Compound & Space group & Case & Functional & Remark & Result \\
\hline
a free-standing (100) film of 6 cation layers cut from polar orthorhombic (Pca21) HfO2 & - & polar axis c, with 1 H2O taken up on each face per 25 Å² cell & r2SCAN on r2SCAN+rVV10 geometries & not checked against measurements; sensitive to the arrangement of H & size of the vacuum-level shift from one face to the other 0.00 eV \\
FE-phase ZrO2 (Pca21) with [La] = 6.25% of cation sites, compensating [V_O] = 1.56% of O sites and the dopants filling consecutive cation c-planes one by one & - & 0 GPa, relaxed Zr30La2O63 supercell, single domain, 1-axis on the long axis, 3-axis on the polarization vector as defined from cubic fluorite & LDA & not checked against measurements & piezoelectric stress coefficient e33 -1.98 C m⁻²; piezoelectric stress coefficient e31 -0.97 C m⁻²; piezoelectric stress coefficient e32 -2.15 C m⁻²; piezoelectric stress coefficient e15 -0.15 C m⁻²; piezoelectric stress coefficient e24 0.75 C m⁻² \\
TiCl4 + AlH3 → TiHCl3 + AlH2Cl (gas-phase ligand exchange) & - & - & CCSD(T)//ωB97X-D3(BJ) & not checked against measurements & enthalpy change from reactants to products at 298 K 8.9 kJ mol⁻¹ \\
ZrO2 (polar orthorhombic Pca2₁) doped with Sr on 6.25% of the cation sublattice and charge-balanced by vacancies on 3.12% of O sites & - & biaxially strained (0%) (111) film, one Zr30Sr2O62 special quasi-random supercell, monodomain state, direction 1 the long axis and direction 3 the polar axis, with P measured from fluorite & r2SCAN+rVV10 & not checked against measurements & effective piezoelectric coefficient d33,f of a clamped film along the film normal -3.88 pm/V \\
gas-phase dissociative electron attachment e⁻ + Ta(allyl)Cl4 → Ta(allyl)Cl3⁻ + Cl & - & - & r2SCAN-D4//ωB97X-D3(BJ) & not checked against measurements & 0 K thermochemical limit for the reaction 1.26 eV \\
NiCl2 bulk phase & R-3m & etch reaction NiCl2(s) + C2H6(g) → NiCl(C2H5)(g) + HCl(g) & ωB97M-V//r2SCAN+rVV10 & only r2SCAN+rVV10 has a lab check's verdict; another spin state is close in energy & overall reaction energy, normalised to the number of atoms removed 4.50 eV \\
CH3Cl on Si-terminated NbSi2(10-12) & - & - & detailed balance with unit sticking on rev-vdW-DF2 & this method missed its lab check on binding energies & base-10 logarithm of the desorption rate constant in s⁻¹ at 200 °C 11.5; base-10 logarithm of the desorption rate constant in s⁻¹ at 300 °C 12.1; base-10 logarithm of the desorption rate constant in s⁻¹ at 400 °C 12.4 \\
Zr2TlC & P63/mmc & r2SCAN structure & PBEsol + Boltzmann transport with a constant mean free path & the same calculation in r2SCAN missed its lab check; so anisotropic that a polycrystal's value can lie far from the mean & Hall carrier concentration nH at 295 K (from the magnitude of the mean RH) 0.665 ×10²² cm⁻³; μH/λ at 295 K (mean free path λ in nm) 4.33 cm2/V·s \\
ordered Hf0.5Zr0.5O2 & P21, monoclinic & point defect Ta(Hf), chemically ordered alloy & r2SCAN with HSE06 band edges & spin-orbit coupling matters here, and is left out; less sure for a partly filled d or f shell; a charge may not be stable; the host's gap may be too narrow; this method missed its lab check & transition level ε(0/-1) measured from the VBM 4.91 eV; transition level ε(0/-1) measured down from the CBM 0.80 eV; transition level ε(-1/-2) measured from the VBM 5.00 eV; transition level ε(-1/-2) measured down from the CBM 0.71 eV; transition level ε(-2/-3) measured from the VBM 5.03 eV; transition level ε(-2/-3) measured down from the CBM 0.68 eV \\
amorphous CoAl & - & melt-quenched, begun with parallel moments & r2SCAN on PBEsol geometries & this functional tends to overestimate metals' moments; a learned potential made the glass & total DOS per atom at the Fermi energy 0.55 states/(eV atom); energy above the Pm-3m crystal 0.362 eV/atom \\
H outdiffusion at θ-CuAl2(001) (Al termination) & - & the most weakly bound atom of an adsorbed layer of 9.6 H atoms/nm² (7 per cell), with the others left on the surface, from its most stable site up to 2.15 Å deep to that on the surface, no tunneling & BEEF-vdW + harmonic transition-state theory on rescaled rev-vdW-DF2 geometries and vibrations & not checked against measurements; the saddle leads to a state with another adatom moved & common logarithm of the first-order rate constant (s⁻¹) at 200 °C 10.0; common logarithm of the first-order rate constant (s⁻¹) at 300 °C 10.5; common logarithm of the first-order rate constant (s⁻¹) at 400 °C 11.0 \\
reaction 3/2 TiSi2(s) + Si2Cl6(g) → 5 Si(s) + 3/2 TiCl4(g) & - & - & r2SCAN+rVV10//rev-vdW-DF2 & this method missed its lab check, putting depositions too far uphill & electronic contribution to the reaction energy -0.49 eV; Gibbs free energy of reaction at 200 °C and 1 bar partial pressure of each gas -0.87 eV; Gibbs free energy of reaction at 300 °C and 1 bar partial pressure of each gas -0.95 eV; Gibbs free energy of reaction at 400 °C and 1 bar partial pressure of each gas -1.02 eV \\
dissociation of adsorbed SiH3F into adsorbed SiH2F and H on Mo(321) & - & - & rev-vdW-DF2 & it probably has a faster way to split & d(Si–H) at the transition state for the bond being cleaved 1.87 Å; ν_imag of the transition state (magnitude, slab frozen) 103 cm-1; Bader charge on the adsorbate in the transition state (net) -0.73 e; ZPE correction to the forward barrier -0.03 eV \\
C1 Si1 & P63mc, hexagonal & 4H, biaxial tension, εxx = εyy, σzz = 0, z ⊥ (10-10) & PBEsol & - & average in-plane true stress at 0.8% biaxial strain 4.28 GPa; average in-plane true stress at 2% biaxial strain 10.2 GPa; average in-plane true stress at 4% biaxial strain 19.1 GPa; average in-plane true stress at 6% biaxial strain 26.5 GPa; average in-plane true stress at 8% biaxial strain 32.6 GPa; average in-plane true stress at 10% biaxial strain 37.4 GPa \\
Ta & Im-3m, cubic & point defect Cr(Ta) & RPBE & the same calculation in PBEsol missed its lab check & V_rel -6.3 Å^3; biaxial strain coefficient of the formation energy, (110) plane, tensile strain positive 73 meV/%; dE_f/dε (uniaxial stress ∥ [100], tensile ε > 0) 18 meV/% \\
gaseous RuO3(N(SiH3)2)(OH) & - & - & ωB97X-V & a species has a lower, rearranged form & dipole moment μ 1.85 D \\
polar Pca2₁ phase of Hf0.5Zr0.5O2 with 6.25 cat.% Sn & - & zero external stress, one Hf15Zr15Sn2O64 SQS supercell, one domain, index 1 for the long axis and 3 for the polar axis, pointing along P relative to fluorite & r2SCAN+rVV10 & not checked against measurements & elastic constant C44 93 GPa; elastic constant C55 88 GPa; elastic constant C66 131 GPa \\
wurtzite-type Al0.67Sc0.33N with lanthanum substituted on 16.7% of the cation sites & - & stress-free, single Al24Sc16La8N48 special quasirandom structure, collective polarization reversal through the hexagonal-BN-like intermediate & r2SCAN+rVV10 & this method missed its lab check; real films switch at far lower fields & theoretical intrinsic coercivity from the steepest slope of the polarization-reversal path, forward 25.2 MV/cm; intrinsic Ec from the steepest slope of the path (backward) 25.8 MV/cm \\
elementary step cyclo[CCCH2CH2CHCHCH2CH]* + O* -> cyclo[CCCH2CH2CCHCH2CH]* + OH* on the Ru(0001) surface & - & - & harmonic transition-state theory on rev-vdW-DF2 & this method missed its lab check on barriers & common logarithm of the rate constant of the forward reaction in s⁻¹ per site, at 200 °C and unit coverages -0.6; common logarithm of the rate constant of the forward reaction in s⁻¹ per site, at 300 °C and unit coverages 1.9; common logarithm of the rate constant of the forward reaction in s⁻¹ per site, at 400 °C and unit coverages 3.6; log10 of the reverse rate constant in s⁻¹ at 300 °C, per site at unit coverages 6.0 \\
hydroxylated α-Al2O3(0001), with 15.3 bridging OH per nm² & - & reaction O-H* + O-Hf(NEtMe)3* → (O)2Hf(NEtMe)2* + HNEtMe (later ligand exchange; following O-H* + Hf(NEtMe)4 → O-Hf(NEtMe)3* + HNEtMe; the grafted Hf is bonded to one O and two OH of the surface), 1.37 nm² cell & r2SCAN+rVV10 & - & change in activation barrier due to zero-point energy -0.10 eV; ΔE_ZPE of the reaction, with the products at infinite separation 0.03 eV \\
gaseous MeNO2 & - & name: nitromethane & binary-encounter-Bethe (BEB) theory on Hartree-Fock orbitals with an ωB97M-V threshold & not checked against measurements & Maxwell-averaged electron ionisation rate coefficient ⟨σv⟩ at Te = 2 eV 4.9e-17 m³/s; Maxwell-averaged electron ionisation rate coefficient ⟨σv⟩ at Te = 3 eV 5.5e-16 m³/s; Maxwell-averaged electron ionisation rate coefficient ⟨σv⟩ at Te = 5 eV 4.8e-15 m³/s; Maxwell-averaged electron ionisation rate coefficient ⟨σv⟩ at Te = 10 eV 3.2e-14 m³/s \\
a-InGaZnO4 at a low density of 5.53 g/cm³ & - & Ga atom (bonded to 4 O; 2.00 Å from the defect) at an O vacancy (charge +2; the missing O was bonded to 1 In, 1 Ga and 1 Zn; nearest metals Ga at 2.0 Å, Zn at 2.1 Å, In at 2.3 Å, Ga at 2.6 Å and Ga at 3.3 Å) & HSE06 on r2SCAN geometries & such values missed their lab check; a learned potential made the glass; includes a lasting rearrangement of the glass & ⁷¹Ga NMR quadrupolar coupling parameter C_Q -15.4 MHz \\
AlMe3 adsorbed on Si(110), with one H on each top Si atom & - & coverage 0.80 per nm², intact & r2SCAN+rVV10 & - & shortest interfacial Al-H bond, adsorbate Al to substrate H 2.15 Å \\
CH2C(NH2)NH2 adsorbed on Ni/Si-terminated NiSi(111) & - & - & detailed balance with unit sticking on RPBE//rev-vdW-DF2 & the same calculation in rev-vdW-DF2 missed its lab check on binding energies & base-10 logarithm of the desorption rate constant in s⁻¹ at 200 °C 7.0; base-10 logarithm of the desorption rate constant in s⁻¹ at 300 °C 9.0; base-10 logarithm of the desorption rate constant in s⁻¹ at 400 °C 10.3 \\
wurtzite Al0.67Sc0.33N with charge-compensating vacancies on 2.08% of cation sites and 2.08% of N sites & - & zero stress, single Al31Sc16N47 SQS, lowest-energy unconstrained switching path found, 48 f.u. reversed & PBEsol & not checked against measurements & activation barrier for ferroelectric switching 43.4 meV per formula unit \\
CaTiO3 (perovskite, 8 f.u. cell, 1 Zr in place of Ti) & - & cell and ions fully relaxed at 0 GPa, P1 & HSE06 on r2SCAN+rVV10 geometries & not checked against measurements & computed band gap 4.11 eV \\
amorphous 4:1:1 indium-gallium-zinc oxide & - & Zn atom (bonded to 5 O; 2.44 Å from the defect) at an O vacancy holding one H (charge +1; as H on metal; the missing O was bonded to 2 In, 1 Ga and 1 Zn; nearest metals In at 2.1 Å, Ga at 2.1 Å, In at 2.2 Å, Zn at 2.4 Å and Zn at 3.4 Å) & HSE06 on r2SCAN geometries & such values missed their lab check; a learned potential made the glass & ⁶⁷Zn quadrupolar coupling constant C_Q -38.3 MHz \\
amorphous gallium zinc oxide with an atomic Ga:Zn ratio of 2:1 & - & Ga atom (with a share of the trapped electrons; neighbours O at 1.90, 1.98, 2.03 and 2.18 Å; nearest metal Ga at 2.53 Å; 1.55 Å from the defect) at an O vacancy holding one H (charge -1; as H on metal; the missing O was bonded to 3 Ga; nearest metals Ga at 1.4 Å, Ga at 1.6 Å, Ga at 2.2 Å, Ga at 3.4 Å and Zn at 3.4 Å) & r²SCAN & not checked against measurements; a learned potential made the glass; metals trap two of the electrons, and in HSE06 such forms are almost never as stable as charge +1; without the cell's charged background, about 0.2 eV higher per unit of positive charge; with the core hole its sign may differ & Ga 1s BE shift (initial state only) vs. mean Ga BE of the defect-free film 0.01 eV; initial-state Ga 1s core-level shift (CLS) from the same atom's binding energy in the pristine structure 0.04 eV \\
regular Hf atom (as a self-trapping site) near the interface of amorphous HfO2 on amorphous SiO2 & - & 1.7 Å into the amorphous HfO2 from interface 1, at a site bonded to 6 O, Fermi level at the VBM of amorphous HfO2 & HSE06 & one site in one model; not checked against measurements & formation energy relative to the as-built neutral site at charge 0 0.00 eV; formation energy relative to the as-built neutral site at charge -1 5.11 eV; formation energy relative to the as-built neutral site at charge -2 10.61 eV \\
GaP & F-43m & Ge on P's site at the perfect screw dislocation, Burgers vector 1/2⟨110⟩, line along ⟨110⟩, core structure: glide set, reconstructed with a double period, one defect per 15.4 Å of line & r²SCAN & - & nearest-neighbour distance of Ge in the bulk, charge state -1 2.37 Å; Löwdin atomic charge on Ge in the bulk (q = -1) -0.18 e \\
Al8Mo3 & C2/m & interstitial Al, in an open site, not as a dumbbell, lowest such form found, cell with β = 101° & RPBE + dilute-defect thermodynamics with r2SCAN vibrations & not checked against measurements & lg cd at thermal equilibrium, 400 °C, stoichiometric material, cd per lattice site -24.4; lg cd at thermal equilibrium, 400 °C, +0.2 at.% Al off stoichiometry, cd per lattice site -21.7; lg cd at thermal equilibrium, 400 °C, +0.2 at.% Mo off stoichiometry, cd per lattice site -26.8 \\
SiClI on the silicon-terminated (021) surface of C49-phase TiSi2 (lattice parameters a < c < b) & - & - & rev-vdW-DF2 & - & total net Bader charge summed over the adsorbate atoms -0.18 e; ΔΦ (after minus before adsorption) at one adsorbate per 1.36 nm² 0.09 eV; top harmonic vibrational frequency of the adsorbed species 481 cm-1 \\